Calculated properties

| Formula | Space group | Case | Theory | Remark | Result |
|---|---|---|---|---|---|
| Mg3TiAu4 | Pmmm | - | r2SCAN | - | ΔH_f -0.56 eV per atom |
| Y₃Ir₂Ag intermetallic | P4/mmm | 193Ir Mössbauer spectroscopy | r2SCAN | - | Ir isomer shift relative to Ir metal 1.57 mm/s |
| Ba₂LaPtO₆ (barium lanthanum platinum oxide) | Fm3̄m | - | r2SCAN | - | absorptive part of the interband relative permittivity at 0.5 eV 1.0; absorptive part of the interband relative permittivity at 0.75 eV 0.22; absorptive part of the interband relative permittivity at 1 eV 0.40; absorptive part of the interband relative permittivity at 1.25 eV 0.98; absorptive part of the interband relative permittivity at 1.5 eV 1.5; absorptive part of the interband relative permittivity at 2 eV 0.65 |
| Ba₇Sr₄Ca intermetallic | C2/m | - | r2SCAN | - | elastic tensor component C46 3.9 GPa |
| Y₃In₅ intermetallic | Cmmm | - | r2SCAN | - | Y 4d PDOS per atom integrated over occupied states 2.2; DOS-weighted average of E − E_F over occupied Y 4d states -1.97 eV; In 5s PDOS per atom integrated over occupied states 1.1; DOS-weighted average of E − E_F over occupied In 5s states -5.55 eV; In 5p PDOS per atom integrated over occupied states 2.1; DOS-weighted average of E − E_F over occupied In 5p states -2.58 eV |
| EuSnF₇ (europium tin fluoride) | P2₁/c | - | r2SCAN | - | separation of the two highest valence bands in the VBM spin channel 0.00 eV; ΔE to VB top of opposite spin 1.20 eV |
| La₂Rh₄P₃ (lanthanum rhodium phosphide) | I4̄m2 | - | r2SCAN | - | electronic density of states at the Fermi level N(E_F) 0.28 per eV per atom |
| TiFeGe (titanium iron germanide) | Pnma | - | r2SCAN | metallic, and in good metals electrons carry most of the heat | bulk/shear modulus ratio 1.81; speed of longitudinal sound waves 6.01 km s⁻¹; speed of sound (transverse waves) 3.39 km s⁻¹; Debye-averaged speed of sound 3.77 km s⁻¹; T_D 463 K; κ_min 1.2 W/(m K) |
| Ce | Cmcm | - | r2SCAN | - | real part of the dielectric constant at a wavelength of 633 nm -12; imaginary permittivity ε″ at 633 nm 34 |
| LaPtAu intermetallic | C2/m | - | r2SCAN | - | partial DOS of La 5d states at E_F per eV and La atom 0.76; partial DOS of La 4f states at E_F per eV and La atom 0.076; partial DOS of Pt 5d states at E_F per eV and Pt atom 0.21; partial DOS of Au 5d states at E_F per eV and Au atom 0.054 |
| RhZn₂Ge (rhodium zinc germanide) | P6₃/mmc | - | r2SCAN | - | absorptive part of the interband relative permittivity at 0.5 eV 24; absorptive part of the interband relative permittivity at 0.75 eV 12; absorptive part of the interband relative permittivity at 1 eV 8.0; absorptive part of the interband relative permittivity at 1.25 eV 12; absorptive part of the interband relative permittivity at 1.5 eV 13; absorptive part of the interband relative permittivity at 2 eV 15 |
| Ce₃Au₃Bi₄ intermetallic | I4̄3d | - | r2SCAN+rVV10 | - | average partial charge on cerium by Bader partitioning 1.56 e; average partial charge on gold by Bader partitioning -1.05 e; average partial charge on bismuth by Bader partitioning -0.38 e |
| Ni₉Zn₂Sn intermetallic | P4/mmm | - | r2SCAN | - | Ni 3d PDOS per atom integrated over occupied states 8.9; DOS-weighted average of E − E_F over occupied Ni 3d states -1.86 eV; Zn 3d PDOS per atom integrated over occupied states 10; DOS-weighted average of E − E_F over occupied Zn 3d states -7.21 eV; Sn 5s PDOS per atom integrated over occupied states 1.5; DOS-weighted average of E − E_F over occupied Sn 5s states -8.64 eV |
| YIrPdIn intermetallic | F4̄3m | - | r2SCAN | - | ratio of absorption cross-section to particle volume for a small sphere suspended in water at wavelengths of 400 to 700 nm 23 μm²/μm³; ratio of absorption cross-section to particle volume for a small sphere suspended in water at wavelengths of 700 to 1350 nm 5.7 μm²/μm³ |
| ScRu₄Ge₃ (scandium ruthenium germanide) | I4/mmm | - | r2SCAN | - | ħω_p 4.49 eV; rms electron group velocity at E_F 7.20 ×10⁵ m/s; bulk resistivity × electron mean free path 18.1 ×10⁻¹⁶ Ω m²; ħω_p,min 4.01 eV; ħω_p (max) 4.72 eV; best-axis ρλ 16.4 ×10⁻¹⁶ Ω m² |
| Cs₃RbMn₂I₈ (cesium rubidium manganese iodide) | P3̄m1 | - | r2SCAN+U+rVV10 | - | energy above the convex hull 75 meV per atom; density 3.85 g/cc; formation energy with SOC -1.309 eV per atom |